* Al3Sc in Pm-3m, interstitial F next to a vacancy of Sc: r2SCAN + defect scattering theory (remark: not checked against measurements) residual resistivity in the dilute limit 22.2 μΩ cm per at.%